Task: estimate the r2SCAN+rVV10 result for barium-doped ZrO2 in the polar Pca2_1 phase, Ba on 6.25% of cation sites with compensating V_O on 3.12% of O sites (Zr30Ba2O62 SQS supercell, one configuration, matched to the polar phase's (001) plane at -2% biaxial strain, own lowest-energy orientation).
Answer: average Bader charge of Ba 1.54 e, average Bader charge of Zr 2.67 e and average Bader charge of O -1.34 e